Compound, System, Theory, Remark, Result
bond scission of adsorbed CH3OH that gives CH2OH* and H* on iridium (100), -, rev-vdW-DF2, this method missed its lab check, forward activation barrier from the adsorbed reactant 0.53 eV; ETS relative to the gas-phase reactant -0.23 eV
CH3CH(CH3)OH* → CH3C(CH3)OH* + H* on Rh(111) already carrying 3.0 × 10¹⁴ CH2CHCH2/cm², supercell area of 1.01 nm², RPBE//rev-vdW-DF2, "the reactant is unbound in this method, so this means little", forward activation barrier from the adsorbed reactant 1.75 eV
the reaction SiH4* → SiH3* + H* on Ni/Si-terminated NiSi(111) precovered with 1.7 CH2CHCH2 per nm², 1.16 nm² cell, rev-vdW-DF2, this method missed its lab check on clean surfaces' barriers; it may split as it lands, forward activation barrier from the adsorbed reactant 0.12 eV
dissociation of adsorbed CHCCHCC into adsorbed CHCC and CHC on the Al-terminated NiAl(100) surface, -, r2SCAN+rVV10//rev-vdW-DF2, "the same calculation in rev-vdW-DF2 missed its lab check; the barrier may be too low, as DFT didn't follow the whole path", forward activation barrier from the adsorbed reactant 1.39 eV
dissociation (CH3)3CNH2* → (CH3)3CNH* + H* on the Mo(110) surface precovered with 1.1 toluene molecules per nm², supercell area of 1.75 nm², RPBE//rev-vdW-DF2, -, forward activation barrier from the adsorbed reactant 0.88 eV
Al–Cl scission in adsorbed Al(CH3CH(CH2)CH3)3Cl yielding surface-bound Al(CH3CH(CH2)CH3)3 and Cl fragments on Al/Ru-terminated RuAl(110), -, RPBE//rev-vdW-DF2, "the barrier may be too low, as DFT didn't follow the whole path", forward activation barrier from the adsorbed reactant 0.66 eV
C–O bond scission in CO* to give C* and O* on Ru(0001) at a precoverage of 11.8 F/nm², supercell area of 1.02 nm², rev-vdW-DF2, "this method missed its lab check on clean surfaces' barriers; the barrier may be far too high, as the path may not begin at the reactant's lowest pose", "forward activation barrier from the adsorbed reactant 3.66 eV; reverse barrier height, Eb,rev, from products at infinite separation on the surface 1.87 eV; ETS relative to the gas-phase reactant 2.20 eV; transition-state energy relative to that on the clean surface, both referenced to the gas phase 2.20 eV"
reaction Si3H8* → SiH3SiH2* + SiH3* on Si-terminated CoSi2(111) precovered with 1.3 iPr-amd per nm², "1.49 nm² cell, iPr-amd: N,N'-diisopropylacetamidinate", RPBE//rev-vdW-DF2, "a lower path, on which other bonds change too, may exist; only an estimate, as no saddle converged; the reactant is unbound in this method, so this means little", forward activation barrier from the adsorbed reactant 1.65 eV